formula & symmetry & case & method & remark & result \\
\hline
zinc-blende GeSi & F-43m & Bi on Si's site, ordered model, charge +1, no free-carrier scattering & r2SCAN + T-matrix and Boltzmann transport & this method missed its lab check on dopants that give free carriers; the real, disordered material conducts heat much less well & phonon thermal conductivity at 300 K and a defect density of 1 × 10¹⁷ cm⁻³ 124 W/m·K; k_L (300 K, defect conc. 1e18 cm⁻³) 110 W/m·K; lattice thermal conductivity at 300 K for a defect concentration of 1 × 10¹⁹ cm⁻³ 80.9 W/m·K; κ_ph (T = 300 K, N_def = 1 × 10²⁰ cm⁻³) 38.5 W/m·K; κ_L at 300 K with 1 × 10²¹ defects/cm³ 12.2 W/m·K \\
(110)-oriented SrTiO3/BaTiO3 perovskite superlattice & - & 1/1 cation-plane sequence, zero-stress Pm cell & r2SCAN+rVV10 & not checked against measurements & effective co-ordination number of barium 11.9; maximum Ba displacement from the ideal position 0.07 angstrom; mean bond distance around Ti 1.956 angstrom; min. Ti bond length 1.881 angstrom; effective co-ordination number of titanium 5.6; maximum Ti displacement from the ideal position 0.14 angstrom \\
clean TiN (100) facet & - & MoCl5 adsorbed on a full inhibitor layer of benzenethiol (bound by PhSH → C6H5S* + ½ H2; 2.8 per nm²), less one molecule per cell,, supercell area of 1.78 nm² & r2SCAN+rVV10 & not checked against measurements; the inhibitors move aside, over an unknown barrier & E_ads of the molecule (negative = bound) -5.43 eV \\
a shorted capacitor of polar (Pca21) Hf0.5Zr0.5O2 (001) between Pt(110) electrodes & - & 8 cation planes thick, ordered alloy, fcc Pt strained to fit the film, abrupt single-domain model, polarization counted from cubic fluorite, polarized from bottom to top, with one O moved from the film's outermost layer into the electrode at the top interface, one per 79 Å², neutral cell & r2SCAN+rVV10 & not checked against measurements; the electrode is strained by up to 5.7%; an electrode reconstructed; the defect is spread over several sites; includes a change in the film far from the defect; includes the electrode's rearranging; an unfinished lab check has two electrodes in the wrong order & energy change on moving that oxygen atom into the electrode 3.06 eV \\